With rev-vdW-DF2, we obtain for the reaction HfHCp(NH)Cl* → HfHCp(NH)* + Cl* on Hf/N-terminated HfN(100) a Hf-Cl bond length in the transition state (breaking bond) of 3.39 Å, a ν‡ (magnitude of the imaginary frequency, fixed slab) of 41 1/cm, a net adsorbate charge at the transition state from Bader analysis of -1.11 e and a ΔE_ZPE‡ for the forward reaction of -0.01 eV.